Computed values

PBEsol on HSE06 bands + SOC predicts that wurtzite GaN [P63mc] has a hole drift mobility μp (⊥ c, T = 300 K) of 64.78 cm2/V·s, a hole mobility along the c axis at 300 K of 49.14 cm2/V·s, a μp (∥ strained plane, avg., 300 K) of 56.96 cm2/V·s and a p-type carrier mobility at 300 K, perpendicular to the plane of applied strain of 64.78 cm2/V·s. Experiment gives GaN (P63mc) a hole mobility of 30 cm²/(V s) (wurtzite, highest value) and a hole mobility of 10 cm²/(V s) (hexagonal, 300 K).